Calculated properties

[vdW-DF3-opt1] SbAlF6 in R-3, rhombohedral: E_f = -3.04 eV atom⁻¹